{"compound": "PbNpOsO6 (lead neptunium osmium oxide)", "space_group": "P-31c, #163", "method": "r²SCAN+U", "average Bader volume of Pb [Å^3]": 22.2, "average Bader volume of Np [Å^3]": 15.8, "average Bader volume of Os [Å^3]": 11.0, "average Bader volume of O [Å^3]": 14.8}
{"compound": "V3CrIn2C2 (vanadium chromium indium carbide)", "space_group": "P3m1, #156", "method": "r²SCAN", "average Bader volume of V [Å^3]": 10.1, "average Bader volume of Cr [Å^3]": 10.3, "average Bader volume of In [Å^3]": 22.1, "average Bader volume of C [Å^3]": 11.2}